Computed values

PBEsol on HSE06 geometries predicts that a Na-for-In substitution (Na<sub>In</sub>) in cubic indium monophosphide in F-43m, No. 216 (charge -1, spin 1/2, about C3v symmetry, nucleus: P with 4 In at 2.56 Å, 3.86 Å from the atom with the most spin, mean of 3 alike) (remark: the isotropic part lacks core polarization; in a test radical the isotropic part was over 25% off the all-electron value) has a ³¹P isotropic hyperfine interaction a<sub>iso</sub> of 22.7 MHz and an anisotropic part of the ³¹P hyperfine tensor, (A∥ − a<sub>iso</sub>)/2 of 18.4 MHz. r²SCAN on HSE06 geometries gives the H-vacancy pair (H<sub>i</sub>–V<sub>Ga</sub>) in 3C-gallium monophosphide (charge 0, spin 1, about C3v symmetry, nucleus: P with 3 Ga at 2.34 to 2.36 Å, with the most spin, mean of 3 alike) (remark: the isotropic part lacks core polarization) a ³¹P isotropic hyperfine interaction a<sub>iso</sub> of 219 MHz and an anisotropic part of the ³¹P hyperfine tensor, (A∥ − a<sub>iso</sub>)/2 of 67.9 MHz.